DFT results

crystal & case & method & remark & lowest formation energy plus long-range migration barrier (charge +1) [eV] \\
\hline
H at an interstitial site in amorphous In-Ga oxide (In:Ga = 2:1 at. ratio) & sample mean, E$_F$ at the conduction-band edge, referenced to ½H$_2$ & DFT (r2SCAN) & a learned potential made the glass; the activation energy is too high, to judge by measurements & -0.08 \\
interstitial H in amorphous In-Zn oxide (In:Zn = 1:1) & 162-atom sample no. 1, Fermi level at the conduction band minimum, against ½H2 & DFT (r2SCAN) & a learned potential made the glass; the activation energy is too high, to judge by measurements & -0.22 \\
H at an interstitial site in amorphous In-Si oxide (In:Si = 5:1 at. ratio) & realization no. 1 of the 155-atom cell, electron chemical potential at the CBM, atomic reference ½H$_2$ & DD-PBE0 & a learned potential made the glass; the activation energy is too high, to judge by measurements on In-Ga-Zn oxides & 0.34 \\
H at an interstitial site in amorphous In-Ga oxide (In:Ga = 1:1 at. ratio) & realization no. 1 of the 180-atom cell, electron chemical potential at the CBM, atomic reference ½H$_2$ & HSE06 (relaxed in HSE06) & a learned potential made the glass; the activation energy is too high, to judge by measurements & 0.16 \\